1. Cd2SeTe (P3m1): Stillinger-Weber (force field) min. optical phonon freq. at Γ (imag. as negative) 62.57 cm⁻¹
2. wurtzite InN (P63mc), +3% biaxial strain in the (10-10) plane: PBE+D3 min. optical phonon freq. at Γ (imag. as negative) 79.94 cm⁻¹
3. cadmium zinc telluride CdZnTe2 (R3m), biaxially strained by +2% in the (0001) plane, cell otherwise fixed: DFT (LDA) min. optical phonon freq. at Γ (imag. as negative) 36.59 cm⁻¹
4. cesium chloride CsCl (Pm-3m), ε_biax = -4.5% in the (110) plane: PET-OMAD-S (machine-learned potential) min. optical phonon freq. at Γ (imag. as negative) 80.41 cm⁻¹
5. gold indium selenide AuInSe2 (P3m1): PET-MAD-S 1.6 (machine-learned potential) min. optical phonon freq. at Γ (imag. as negative) 27.25 cm⁻¹
6. Ga3AlAs2P2 (Cm): SevenNet-0 (machine-learned potential) min. optical phonon freq. at Γ (imag. as negative) 71.89 cm⁻¹
7. La2Si2O7 (P2_1/m): DFT-r2SCAN min. optical phonon freq. at Γ (imag. as negative) 57.09 cm⁻¹, orientationally averaged electronic relative permittivity εr,∞ 3.144, isotropically averaged refractive index n(λ → ∞) 1.773 [measured: La2Si2O7 (phase not stated): refractive index = 1.752 (at 589 nm, least principal value)]
8. LiO3Cl (P2_1/m): DFT-PBEsol min. optical phonon freq. at Γ (imag. as negative) -37.07 cm⁻¹, orientationally averaged electronic relative permittivity εr,∞ 2.479, isotropically averaged refractive index n(λ → ∞) 1.574 [measured: LiO3Cl (cubic): refractive index = 1.64 (at 589 nm)]